{"formula": "In₄Te₃ (tetraindium tritelluride)", "sg": "R-3m", "case": "(10-11)-oriented surface, 11.1 Å thick film", "xc": "DFT-PBEsol", "workfunction [eV]": 4.2}
{"formula": "CoPtAl2", "sg": "Pmc21", "case": "(010) surface, 5.2 Å film", "xc": "DFT (LDA)", "workfunction [eV]": 4.4}
{"formula": "TaAs", "case": "(100) film, about 9 Å thick, with Si for the outermost As", "xc": "SCAN", "workfunction [eV]": 4.7}
{"formula": "MoC (molybdenum monocarbide)", "case": "(10-10)-oriented slab, roughly 8 angstroms thick", "xc": "DFT-PBEsol", "workfunction [eV]": 4.7}